SCAN+rVV10 run on (100)-oriented TaWAu surface in P4/nmm, 4.9 Å thick film (remark: doubtful: it includes the strain energy of another functional's geometry) finished: surface energy = 2.93 J/m2
PBEsol run on (001)-oriented K2MgH4 surface in I4/mmm, 6.7 Å thick film finished: surface energy = 0.13 J/m2
PBEsol run on SrMgPd2 in R-3m, (11-20) surface, 6.8 Å film finished: surface energy = 0.99 J/m2
LDA run on Ba2CaS3 in Immm, (010) surface, 12.3 Å film (remark: doubtful: it includes the strain energy of another functional's geometry) finished: surface energy = 0.49 J/m2
r²SCAN run on Ca6Sn2O in Fm-3m, (111) surface, 16.9 Å film finished: surface energy = 0.94 J/m2
PET-OMat-S (machine-learned potential) run on (100)-oriented Pt2Cu5Ge surface in Pbam, 5.2 Å thick film finished: surface energy = 1.42 J/m2
LDA run on (10-10)-oriented UPdGa surface in P-62m, 11.7 Å thick film (remark: doubtful: it includes the strain energy of another functional's geometry) finished: surface energy = 1.95 J/m2
r²SCAN run on (100)-oriented AgCuAl2S4 surface in I-42m, 13.3 Å thick film finished: surface energy = 1.24 J/m2